Task: estimate the DFT-HSE06 result for BaTiV2O8 (C2/m).
Answer: average volume per atom 15.5 Å³/atom